- bond scission of adsorbed RuO(C$_{6}$H$_{6}$) that gives Ru(C$_{6}$H$_{6}$)* and O* on ruthenium (10$\bar{1}$5): rev-vdW-DF2 (remark: the barrier may be too low, as DFT didn't follow the whole path) length of the breaking Ru-O bond in the transition state 2.35 angstrom, imaginary frequency of the transition state (magnitude, rigid slab) 109 cm^-1, q$_{Bader}$(ads) at the TS -0.89 e, zero-point energy contribution to the forward activation barrier 0.02 eV